Computed values

harmonic transition-state theory on r2SCAN+rVV10//rev-vdW-DF2 gives *Ir(CH2CHCH2) → *Ir(CH2CCH2) + *H over Ir(111) (remark: the same calculation in rev-vdW-DF2 missed its lab check on barriers) a log10 of the forward rate constant in s⁻¹ (200 °C) of 3.4, a log10 of the forward rate constant in s⁻¹ (300 °C) of 4.9, a log10 of the forward rate constant in s⁻¹ (400 °C) of 5.9 and a log10 of the backward rate constant in s⁻¹ (300 °C, per site at unit coverages) of 7.1.
harmonic transition-state theory on RPBE//rev-vdW-DF2 predicts that the surface reaction CH3C(O)CC(CH2)O(ads) + O(ads) → CH3C(O)CC(CH)O(ads) + OH(ads) on Mo(110) has a log10 of the forward rate constant in s⁻¹ (200 °C, per site at unit coverages) of -5.0, a log10 of the forward rate constant in s⁻¹ (300 °C, per site at unit coverages) of -1.9, a log10 of the forward rate constant in s⁻¹ (400 °C, per site at unit coverages) of 0.3 and a log10 of the backward rate constant in s⁻¹ (300 °C, per site at unit coverages) of 7.6.
harmonic transition-state theory on RPBE//rev-vdW-DF2 predicts that H atom transfer from adsorbed TaHCl4 to the Al-terminated Al3Ta(110) surface, leaving TaCl4* has a log10 of the forward rate constant in s⁻¹ (200 °C) of 8.2, a log10 of the forward rate constant in s⁻¹ (300 °C) of 9.0 and a log10 of the forward rate constant in s⁻¹ (400 °C) of 9.6.
harmonic transition-state theory on RPBE//rev-vdW-DF2 predicts that the hydrogenation of hfac* by NH3* to hfacH* and NH2* on Rh(211) (Hhfac: hexafluoroacetylacetone (enol), hfac: hexafluoroacetylacetonate) (remark: a lower minimum lies just before the saddle) has a log10 of the forward rate constant in s⁻¹ (200 °C, per site at unit coverages) of 1.8, a log10 of the forward rate constant in s⁻¹ (300 °C, per site at unit coverages) of 3.5 and a log10 of the forward rate constant in s⁻¹ (400 °C, per site at unit coverages) of 4.7.
harmonic transition-state theory on RPBE//rev-vdW-DF2 gives the reaction Ru(Me-amd)2* + O* → Ru(CH3NC(CH3)NCH2)(Me-amd)* + OH* on Ru(0001) (Me-amd: N,N'-dimethylacetamidinate) a log10 of the forward rate constant in s⁻¹ (200 °C, per site at unit coverages) of -2.7, a log10 of the forward rate constant in s⁻¹ (300 °C, per site at unit coverages) of 0.0, a log10 of the forward rate constant in s⁻¹ (400 °C, per site at unit coverages) of 2.0 and a log10 of the backward rate constant in s⁻¹ (300 °C, per site at unit coverages) of 2.7.
harmonic transition-state theory on rev-vdW-DF2 gives the reaction AlBrI3* → AlBrI2* + I* on Al-terminated Al3Ti(110) (remark: this method missed its lab check on barriers) a log10 of the forward rate constant in s⁻¹ (200 °C) of 4.2, a log10 of the forward rate constant in s⁻¹ (300 °C) of 5.7, a log10 of the forward rate constant in s⁻¹ (400 °C) of 6.7 and a log10 of the backward rate constant in s⁻¹ (300 °C, per site at unit coverages) of -3.3.
harmonic transition-state theory on rev-vdW-DF2 predicts that the reaction Pt(CH3)* → Pt(CH2)* + H* on Si-terminated PtSi(011) (axes b < a < c) (remark: this method missed its lab check on barriers; the barrier may be too low, as DFT didn't follow the whole path) has a log10 of the forward rate constant in s⁻¹ (200 °C) of 4.3, a log10 of the forward rate constant in s⁻¹ (300 °C) of 5.6, a log10 of the forward rate constant in s⁻¹ (400 °C) of 6.6 and a log10 of the backward rate constant in s⁻¹ (300 °C, per site at unit coverages) of 6.4.
harmonic transition-state theory on optB88-vdW//rev-vdW-DF2 gives the reaction Ti(N(CH3)2)(NH2)(Cp)* + H* → Ti(NH2)(Cp)* + HN(CH3)2* on N/Ti-terminated TiN(100) (remark: the same calculation in rev-vdW-DF2 missed its lab check on barriers; the saddle is only one stage's, and another may be higher; DFT didn't follow the whole path) a log10 of the forward rate constant in s⁻¹ (200 °C, per site at unit coverages) of -3.7, a log10 of the forward rate constant in s⁻¹ (300 °C, per site at unit coverages) of -0.8, a log10 of the forward rate constant in s⁻¹ (400 °C, per site at unit coverages) of 1.2 and a log10 of the backward rate constant in s⁻¹ (300 °C, per site at unit coverages) of 3.4.